{"compound": "Zr-Cu compound Zr2Cu7", "space_group": "C2/m, monoclinic", "method": "r²SCAN", "average volume per atom [Å3/atom]": 14}
{"compound": "sodium barium iron oxide (NaBa2Fe3O9)", "space_group": "P63/mmc, hexagonal", "method": "r²SCAN+U", "density [g/cm3]": 5.53}
{"compound": "potassium indium sulfide (KIn3S4)", "space_group": "I422, tetragonal", "method": "r²SCAN+rVV10", "heat of formation [eV per atom]": -0.9}
{"compound": "Li3SbSe4", "space_group": "P-43m", "method": "the Bethe-Salpeter equation (on r²SCAN's bands)", "S1 exciton binding energy (BSE) [eV]": 1.231, "energy of the first bright exciton relative to the lowest singlet exciton [meV]": 420, "total oscillator strength f_tot of the first bright exciton [per nm³]": 0.82, "polarization-maximized oscillator strength of the lowest bright excitonic transition [per nm³]": 0.8, "ΔEST [meV]": 314.5}
{"compound": "CsSrSF", "space_group": "P4/nmm, tetragonal", "method": "r²SCAN", "density [g/cm3]": 4.12, "cohesive energy [eV per atom]": 4.20}
{"compound": "Ti-Mn-Sn compound Ti3Mn2Sn3", "space_group": "Cmcm, orthorhombic", "method": "r²SCAN", "remark": "the magnetic order is undecided", "magnetic moment [μ_B/atom]": 0.0}
{"compound": "Pa3Ni2", "space_group": "R-3", "method": "r²SCAN", "magnetic moment [μ_B/atom]": 0.0}
{"compound": "RbLi4Br5", "space_group": "I-4", "method": "r²SCAN", "average volume per atom [Å3/atom]": 29}
{"compound": "Rb3Fe2Cl8", "space_group": "Amm2", "method": "r²SCAN+U+rVV10", "remark": "the magnetic order is undecided", "magnetic moment [μ_B/atom]": 0.1}
{"compound": "NbBS", "space_group": "P63/mmc", "method": "r²SCAN+rVV10", "density [g/cm3]": 5.36, "energy above the convex hull of competing phases [meV atom⁻¹]": -42, "cohesive energy [eV per atom]": 6.46, "Fermi-level density of states [per eV per atom]": 0.10}
{"compound": "Cs3LuCl6", "space_group": "R-3c", "method": "GGA-PBE", "magnetic moment [μ_B/atom]": 0.0}
{"compound": "lithium aluminum boride (Li2AlB2)", "space_group": "P-6m2, hexagonal", "method": "GGA-PBE", "average volume per atom [Å3/atom]": 12}
{"compound": "P2I7O6Cl5", "space_group": "P1, triclinic", "method": "r²SCAN+D4", "magnetic moment [μ_B/atom]": 0.0}
{"compound": "NaBeP", "space_group": "P63/mmc", "method": "r²SCAN+rVV10", "average volume per atom [Å3/atom]": 17}
{"compound": "Ba2LaInSe5", "space_group": "Cmc21", "system": "gap: HSE06, wavelength: 589, thickness: 500", "method": "r²SCAN with independent particles and HSE06's gap, where absorption reaches 1 per μm", "threshold energy hν for an absorption coefficient of 1 per micron [eV]": 2.08}
{"compound": "lanthanum ruthenium boride (LaRu2B2)", "space_group": "I4/mmm, tetragonal", "method": "r²SCAN", "density [g/cm3]": 7.50, "energy above the convex hull of competing phases [meV atom⁻¹]": 63, "cohesive energy [eV per atom]": 6.31, "Fermi-level density of states [per eV per atom]": 0.44}
{"compound": "BaCrHO2", "space_group": "P4/mmm, tetragonal", "method": "r²SCAN", "largest site-resolved magnetic moment [μB]": 2.26, "Js [T]": 0.00, "energy gain of the FM state over the most stable alternative spin configuration [meV per magnetic atom]": -132}
{"compound": "Mo-Ni-Be compound MoNiBe", "space_group": "Cmcm, orthorhombic", "method": "r²SCAN", "average volume per atom [Å3/atom]": 11}
{"compound": "neodymium dodecaboride", "space_group": "Fm-3m, cubic", "method": "GGA-PBE", "average volume per atom [Å3/atom]": 8}
{"compound": "Eu3BeON2", "space_group": "P4/mmm", "method": "r²SCAN", "heat of formation [eV per atom]": -1.7}
{"compound": "KAu4Ga4", "space_group": "I422", "method": "r²SCAN", "density [g/cm3]": 9.58, "energy above the convex hull of competing phases [meV atom⁻¹]": -25, "cohesive energy [eV per atom]": 3.22, "Fermi-level density of states [per eV per atom]": 0.16}
{"compound": "vanadium diiodide", "space_group": "Pbcn, orthorhombic", "method": "r²SCAN", "average volume per atom [Å3/atom]": 32}
{"compound": "tin hypothiodiphosphate", "space_group": "Cmc21, orthorhombic", "method": "HSE", "calculated smallest direct gap [eV]": 3.24}
{"compound": "titanium rhenium ruthenium germanide (Ti2ReRu3Ge2)", "space_group": "Pn-3m, cubic", "method": "r²SCAN", "density [g/cm3]": 10.85, "energy above the convex hull of competing phases [meV atom⁻¹]": 85, "cohesive energy [eV per atom]": 6.03, "Fermi-level density of states [per eV per atom]": 0.51}
{"compound": "barium tantalum selenide (BaTa2Se4)", "space_group": "Cmm2, orthorhombic", "method": "r²SCAN+rVV10", "heat of formation [eV per atom]": -1.3}
{"compound": "Ta-Os-Ir-Be compound TaOsIrBe", "space_group": "F-43m, cubic", "method": "r²SCAN", "heat of formation [eV per atom]": -0.5}
{"compound": "potassium lanthanum hafnium sulfide (KLaHf2S6)", "space_group": "P-31m, trigonal", "method": "r²SCAN", "heat of formation [eV per atom]": -1.9}
{"compound": "Co-Pd compound CoPd2", "space_group": "Immm, orthorhombic", "method": "GGA-PBE", "heat of formation [eV per atom]": 0.0}
{"compound": "barium gallium selenide (BaGa2Se4)", "space_group": "Cccm, orthorhombic", "method": "r²SCAN", "calculated bandgap energy [eV]": 2.3}
{"compound": "GeC4F2", "space_group": "C2/m", "system": "no spin", "method": "r²SCAN+rVV10", "density [g/cm3]": 2.60, "cohesive energy [eV per atom]": 6.12, "Fermi-level density of states [per eV per atom]": 0.005}
{"compound": "B3 beryllium selenide", "method": "r²SCAN", "density [g/cm3]": 4.25, "energy above the convex hull of competing phases [meV atom⁻¹]": -939, "cohesive energy [eV per atom]": 4.10, "observed": "density = 4.315 g/cm³ (sphalerite), cohesive energy = 725 kJ/mol (heats of formation)"}
{"compound": "LuTaO3(TeO3)", "space_group": "Pna21, orthorhombic", "method": "r²SCANh", "magnetic moment [μ_B/atom]": 0.0}